Calculations on OH adsorbed on Mo(321) already carrying 7.2 Cl adatoms per square nanometre (lateral cell area: 1.11 nm²) with r2SCAN+rVV10//rev-vdW-DF2 (remark: the same calculation in rev-vdW-DF2 missed its lab check on clean surfaces) yield a formation energy (against H2O(g) and H2(g)) of -1.57 eV and a change in adsorption energy from the clean surface (positive if weaker) of 0.41 eV.

Calculations on the hydrogen interstitial (H_i) in the vicinity of the monolayer WSe2/a-Al2O3 interface (0.4 Å into the monolayer WSe2 from interface 2, bonded to 1 O at charge +1, bonded to 1 Al at charge -1, Fermi level at the VBM of monolayer WSe2, against H2 molecules) with HSE06+D3(BJ) (remark: one site in one model; its depth differs with its charge; not checked against measurements) yield a formation energy (charge -1) of 2.36 eV.

With RPBE//rev-vdW-DF2, we obtain for atomic H adsorbed on Al/Cu-terminated η2-CuAl(001) (axes b < c < a) (remark: the same calculation in rev-vdW-DF2 missed its lab check) a formation energy (against H2(g)) of -0.12 eV.

With DFT-HSE06, we obtain for the P_Si point defect near the interface of SiO2 on Si3N4 (0.9 Å into the amorphous SiO2 from interface 2, at a site bonded to 1 N + 3 O, Fermi level at the VBM of amorphous Si3N4, against black P and Si) (remark: one site in one model; not checked against measurements) a formation energy (charge +1) of 1.08 eV, a formation energy (charge 0) of 3.70 eV and a formation energy (charge -1) of 5.96 eV.

With DFT-r2SCAN, we obtain for a single arsenic vacancy near the interface of fully strained In0.5Ga0.5P on (001)-oriented GaAs (2.1 Å into the GaAs from interface 1, at a site bonded to 4 Ga, Fermi level at the VBM of GaAs, against grey As) (remark: one site in one model; the defect moves or rebonds away from this site; not converged with the cell's size; not checked against measurements) a formation energy (charge -3) of 5.67 eV.

Calculations on an O vacancy near the interface of SiO2 on the polar faces of 4H-SiC (1.7 Å into the amorphous SiO2 from interface 2, the C face, (000-1), of 4H-SiC against SiO2, at a site bonded to 2 Si, Fermi level at the VBM of 4H-SiC, against O2 molecules) with DFT-r2SCAN (remark: one site in one model; involves a charge that breaks a bond of the interface's own; not checked against measurements) yield a formation energy (charge -1) of 7.97 eV and a formation energy (charge -2) of 10.99 eV.

With rev-vdW-DF2, we obtain for atomic Si adsorbed on Si-terminated tetragonal WSi2(112) precovered with 4.8 Cl per nm² (lateral cell area: 1.24 nm²) (remark: this method missed its lab check on clean surfaces) a formation energy (against SiH4(g) and H2(g)) of -0.27 eV and a change in adsorption energy from the clean surface (positive if weaker) of -0.11 eV.

Calculations on a near-interface H_i at the GaAs(110)/HfO2 interface (1.7 Å into the amorphous HfO2 from interface 2, the lower (110) face of GaAs against HfO2, bonded to 1 O at charge +1, bonded to 1 Ga + 1 Hf at charge -1, Fermi level at the VBM of GaAs, against H2 molecules) with HISS (remark: one site in one model; not checked against measurements) yield a formation energy (charge +1) of -0.80 eV.

With DFT-HSE06, we obtain for Hf on Ga's site near the interface of amorphous HfO2 on amorphous InGa3Zn2O8 (1.4 Å into the amorphous InGa3Zn2O8 from interface 1, at a site bonded to 5 O, Fermi level at the VBM of amorphous InGa3Zn2O8, against hcp Hf and α-Ga) (remark: one site in one model; includes a wider rearrangement of the stack; not converged with the cell's size; a hybrid's energy for a metal is a doubtful reference; not checked against measurements) a formation energy (charge +1) of -8.42 eV.

With r2SCAN+rVV10//rev-vdW-DF2, we obtain for CH2OH adsorbed on Al-terminated D023-ZrAl3(110) (remark: the same calculation in rev-vdW-DF2 missed its lab check) a formation energy (against CH4(g), H2O(g) and H2(g)) of 0.60 eV.

Calculations on CH3O adsorbed on the Ir(211) surface with 1.6 preadsorbed EtCp ligands per nm² (lateral cell area: 1.82 nm²) with optB88-vdW//rev-vdW-DF2 (remark: the same calculation in rev-vdW-DF2 missed its lab check on clean surfaces) yield a formation energy (against CH4(g), H2O(g) and H2(g)) of 0.25 eV.

With HISS, we obtain for interstitial H near the interface of amorphous HfO2 on monolayer WSe2 (0.3 Å into the monolayer WSe2 from interface 2, bonded to 1 O at charge +1, bonded to 1 Se at charge -1, Fermi level at the VBM of monolayer WSe2, against H2 molecules) (remark: one site in one model; not checked against measurements) a formation energy (charge -1) of 3.29 eV.